First-principles data

Formula; System; Method; Remark; Average oxygen K-edge X-ray absorption threshold of 64 sites, taken where the cross section reaches 0.25 Mb with 1 eV broadening and calibration against the measured peak of ZnO [eV]; O K-edge onset (σ = 0.25 Mb, 1 eV broadening, calibrated to expt. ZnO peak, min. of 64 sites) [eV]; Highest site-resolved O K-edge NEXAFS onset (64 sites, threshold of 0.25 Mb, spectra broadened by 1 eV and calibrated to the experimental peak of ZnO) [eV]; 1σ scatter of the O K-edge XAS onset over 64 sites [eV]; Mean E_onset at the O K edge (3 sites bonded to 2 Ga + 2 Zn, threshold 0.25 Mb, broadening 1 eV, calibrated to expt. ZnO peak) [eV]; Mean E_onset at the O K edge (4 sites bonded to 2 In + 1 Ga, threshold 0.25 Mb, broadening 1 eV, calibrated to expt. ZnO peak) [eV]
amorphous InGaZnO₄; O atom (of those within 4 Å) whose 1s level changes most at an O vacancy (charge +2); r²SCAN with half a core hole; "such values missed their lab check; a learned potential made the glass; some sites include a lasting rearrangement of the glass"; 531.78; 530.65; 533.13; 0.53; 531.93; 531.36